Simulation summary

| compound | case | functional | remark | change in ionisation energy from the bare film (from the bulk band edge, mean of both faces) [eV] |
|---|---|---|---|---|
| a free-standing (101) film of 3 cation layers cut from tetragonal (P42/nmc) HfO2 | indexed on a 3.6 × 3.6 × 5.2 Å cell, with 4 H2O taken up on each face per 45 Å² cell | one-shot HSE06 on r2SCAN+rVV10 orbitals and geometries | not checked against measurements; it may have no barrier to the lower form; sensitive to the arrangement of H; only metastable | -1.96 |
| a free-standing (100) film of 6 cation layers cut from monoclinic (P21/c) ZrO2 | with 1 HCl taken up on each face per 28 Å² cell | one-shot HSE06 on r2SCAN+rVV10 orbitals and geometries | not checked against measurements; sensitive to the arrangement of H | 0.91 |
| isolated slab with 3 metal-atom layers built from bulk P42/nmc Hf0.5Zr0.5O2 in the (101) orientation | indexed on a 3.6 × 3.6 × 5.2 Å cell, Hf and Zr in alternate planes, with 4 H2O taken up on each face per 45 Å² cell | one-shot HSE06 on r2SCAN+rVV10 orbitals and geometries | not checked against measurements; it may have no barrier to the lower form; sensitive to the arrangement of H; only metastable | -1.81 |